{"compound": "Fe5Al3", "space_group": "Im-3m", "system": "+2% biaxial strain in the (001) plane, other dimensions held", "method": "r2SCAN", "remark": "doubtful", "orbital moment of the most magnetic element [μB]": 0.058, "energy relative to the unstrained cell [meV/atom]": 6.537, "mean in-plane stress, positive in tension [GPa]": 4.646}
{"compound": "PbSn4O9", "space_group": "C2", "method": "HSE06", "remark": "doubtful: the cell is unstable against strain in DFT", "bulk modulus [GPa]": 87}
{"compound": "PtSbSe", "space_group": "#156", "method": "PET-OMAD-S (machine-learned potential)", "bulk modulus [GPa]": 70}
{"compound": "Rb2SrSn2S4", "space_group": "#12", "system": "biaxially strained by +2% in the (001) plane", "method": "PBEsol", "volume [Å³/atom]": 30.4}
{"compound": "K3MnCl5", "space_group": "#140", "system": "magnetic moments reversed on every other (101) plane", "method": "PBEsol", "largest spin moment on one atom [μB]": 4.193, "energy relative to the ferromagnetic start [meV per Mn atom]": -3.39}
{"compound": "TiPt3Au2", "space_group": "Cmmm", "method": "r2SCAN", "density of states within about 0.2 eV of the Fermi level [states/eV per atom]": 0.456}
{"compound": "PtZn8", "space_group": "#139", "method": "PBEsol", "volume [Å³/atom]": 13.8}
{"compound": "fluorite zirconia", "method": "PBEsol", "remark": "without LO-TO splitting", "highest zone-center phonon frequency [cm-1]": 566, "experiment": "ZrO2 (monoclinic, P21/c): highest zone-centre phonon = 757 cm⁻¹ (highest Raman-active mode, Raman spectroscopy)"}
{"compound": "Mg4LaGa3", "space_group": "P4/mmm", "method": "PET-OMat-S (machine-learned potential)", "lowest optical phonon at the zone centre (negative if imaginary) [cm⁻¹]": 73.03}
{"compound": "TiPtGe", "space_group": "#129", "system": "biaxially strained by +1.5% in the (001) plane", "method": "HSE06", "calculated band gap [eV]": 0.00}
{"compound": "La2Y2In2O", "space_group": "I4/mmm", "method": "HSE06", "formation energy [eV/atom]": -1.31}
{"compound": "Ti6PtIn", "space_group": "#200", "system": "at p = 3 GPa", "method": "r2SCAN", "lattice constant a [Å]": 5.086, "density [g/cm³]": 7.538, "mean distance to the nearest neighbour [Å]": 2.541, "shortest distance from In to its first shell of neighbours [Å]": 2.866, "longest distance from In to its first shell of neighbours [Å]": 2.866, "change in volume [%]": -2.053}